Simulation summary

| compound | space group | method | result |
|---|---|---|---|
| YTe2 | P4/nmm, No. 129 | r2SCAN+rVV10 | E_f -1.38 eV atom⁻¹ |
| Fm-3m CaF2(110) on Pm-3m CsBr(110) | - | r2SCAN+rVV10 with HSE06 band edges | valence-band edge of the film above that of the substrate -2.52 eV; conduction-band edge of the film above that of the substrate 1.41 eV |